Calculations on IrLi$_{2}$Mg [P4/mmm] with RPA@r2SCAN (remark: doubtful: it includes the strain energy of another functional's geometry) yield an E$_{f}$ of -0.06 eV per atom.

With r²SCAN, we obtain for kesterite Cu$_{2}$S$_{4}$SiZn [I$\bar{4}$] an E$_{f}$ of -0.69 eV per atom.